Task: estimate the PET-OMat-S (machine-learned potential) result for Ba3NAs (space group Pm-3m) (+0.5% uniaxial strain along [111]).
Answer: energy difference ΔE with respect to the unstrained lattice 0.154 meV/atom and longitudinal stress in uniaxial tension (+) or compression (−) 0.296 GPa

Q: What does PET-OMat-S+D3(BJ) (machine-learned potential) give for BaTiO3 (space group Amm2) (-1.5% uniaxial strain along [001])?
A: The energy difference ΔE with respect to the unstrained lattice is 1.524 meV/atom and the longitudinal stress in uniaxial tension (+) or compression (−) is -2.558 GPa.

Task: estimate the GFN1-xTB (tight binding) result for Ga4AsP3 (space group P-43m) (-1.2% uniaxial strain along [110]).
Answer: energy difference ΔE with respect to the unstrained lattice 1.003 meV/atom and longitudinal stress in uniaxial tension (+) or compression (−) -1.194 GPa

Q: What does SevenNet-l3i5 (machine-learned potential) give for Ba2SrTi3O9 (space group Amm2) (-1% biaxial strain in the (001) plane)?
A: The energy difference ΔE with respect to the unstrained lattice is 2.531 meV/atom and the average in-plane stress (tensile positive) is -3.135 GPa.

Q: What does GGA-PBEsol give for Na4Ag4SeSTe2 (space group I4mm, no. 107) ((001) biaxial strain, ε∥ = +3.6%, ε⊥ = 0)?
A: The energy difference ΔE with respect to the unstrained lattice is 12.62 meV/atom and the average in-plane stress (tensile positive) is 2.406 GPa.

Task: estimate the PET-OMAD-S (machine-learned potential) result for NaLiS2 (space group P63/mmc, no. 194) (uniaxially strained by -1.6% along [1-100]).
Answer: energy difference ΔE with respect to the unstrained lattice 0.668 meV/atom and longitudinal stress in uniaxial tension (+) or compression (−) -0.702 GPa

Task: estimate the MACE-MPA-0 (machine-learned potential) result for zinc-blende SiGe (space group F-43m, no. 216) ((001) biaxial strain, ε∥ = +1%, ε⊥ = 0).
Answer: energy difference ΔE with respect to the unstrained lattice 2.248 meV/atom and average in-plane stress (tensile positive) 1.621 GPa

Task: estimate the GGA-PBE result for InN (space group F-43m) (+1% uniaxial strain along [111]).
Answer: energy difference ΔE with respect to the unstrained lattice 0.843 meV/atom and longitudinal stress in uniaxial tension (+) or compression (−) 1.951 GPa

Q: What does LDA give for Hf2SnSiO8 (space group I-4m2) (+2% biaxial strain in the (001) plane)?
A: The energy difference ΔE with respect to the unstrained lattice is 10.17 meV/atom and the average in-plane stress (tensile positive) is 7.097 GPa.

Task: estimate the MACE-MPA-0 (machine-learned potential) result for ScCu2InO4 (space group P-3m1, no. 164) (biaxial ε∥ = +2%, (0001) plane).
Answer: energy difference ΔE with respect to the unstrained lattice 6.434 meV/atom and average in-plane stress (tensile positive) 3.605 GPa

Task: estimate the CHGNet 0.3.0 (machine-learned potential) result for Cd3F2Br2Cl2 (space group Fmmm, no. 69) (uniaxially strained by +1% along [001]).
Answer: energy difference ΔE with respect to the unstrained lattice 0.376 meV/atom and longitudinal stress in uniaxial tension (+) or compression (−) 0.456 GPa

Q: What does MACE-MPA-0 (machine-learned potential) give for TiMo (space group Cmmm, no. 65) (uniaxially strained by +2% along [001])?
A: The energy difference ΔE with respect to the unstrained lattice is 3.415 meV/atom and the longitudinal stress in uniaxial tension (+) or compression (−) is 3.418 GPa.

Task: estimate the GGA-PBE result for rhombohedral AgBiSe2 ((11-20) biaxial strain, ε∥ = +2.4%, ε⊥ = 0).
Answer: energy difference ΔE with respect to the unstrained lattice 10.03 meV/atom and average in-plane stress (tensile positive) 2.511 GPa

Task: estimate the MEAM (force field) result for Ti7V (space group P-6m2, no. 187) (biaxial ε∥ = +2%, (0001) plane).
Answer: energy difference ΔE with respect to the unstrained lattice 8.207 meV/atom and average in-plane stress (tensile positive) 3.718 GPa

Task: estimate the MACE-MPA-0 (machine-learned potential) result for CoAg (space group R-3m, no. 166) (uniaxially strained by +1.5% along [0001]).
Answer: energy difference ΔE with respect to the unstrained lattice 1.624 meV/atom and longitudinal stress in uniaxial tension (+) or compression (−) 2.369 GPa

Task: estimate the PET-MAD-S 1.6 (machine-learned potential) result for CoNi2Al3 (space group P4/mmm, no. 123) (+2.25% shear deformation between [100] and [001]).
Answer: energy difference ΔE with respect to the unstrained lattice 2.546 meV/atom and shear component of the stress tensor 3.145 GPa

Task: estimate the optB88-vdW result for ScInN2 (space group P4/mmm, no. 123) (uniaxially strained by +0.75% along [001]).
Answer: energy difference ΔE with respect to the unstrained lattice 0.434 meV/atom and longitudinal stress in uniaxial tension (+) or compression (−) 1.526 GPa

Task: estimate the LDA result for In5P2As3 (space group Imm2, no. 44) ((010) biaxial strain, ε∥ = +1.5%, ε⊥ = 0).
Answer: energy difference ΔE with respect to the unstrained lattice 5.441 meV/atom and average in-plane stress (tensile positive) 2.103 GPa

Task: estimate the MACE-MPA-0 (machine-learned potential) result for SnSi2 (space group Imm2) (+1.12% shear strain between [010] and [001]).
Answer: energy difference ΔE with respect to the unstrained lattice 0.378 meV/atom and shear component of the stress tensor 0.432 GPa

Q: What does PET-OMat-S (machine-learned potential) give for CoNiAl3 (space group R3m) (-3% biaxial strain in the (0001) plane, other dimensions held)?
A: The energy difference ΔE with respect to the unstrained lattice is 21.22 meV/atom and the average in-plane stress (tensile positive) is -8.851 GPa.

Q: What does GGA-PBEsol give for MnGa4 (space group Im-3m, no. 229) (biaxial ε∥ = +3.6%, (001) plane) (remark: doubtful)?
A: The energy difference ΔE with respect to the unstrained lattice is 25.07 meV/atom.

Q: What does SevenNet-l3i5 (machine-learned potential) give for SnSi2O6 (space group C2, no. 5) (biaxial ε∥ = -2.4%, (100) plane)?
A: The energy difference ΔE with respect to the unstrained lattice is 3.167 meV/atom and the average in-plane stress (tensile positive) is -1.461 GPa.

Q: What does PET-MAD-S 1.6 (machine-learned potential) give for C11b MoGe2 (biaxial ε∥ = +1%, (001) plane)?
A: The energy difference ΔE with respect to the unstrained lattice is 3.567 meV/atom and the average in-plane stress (tensile positive) is 3.771 GPa.

Q: What does GGA-PBE give for zinc-blende ZnSe (space group F-43m) (-2.25% biaxial strain in the (110) plane, other dimensions held)?
A: The energy difference ΔE with respect to the unstrained lattice is 10.76 meV/atom and the average in-plane stress (tensile positive) is -3.374 GPa.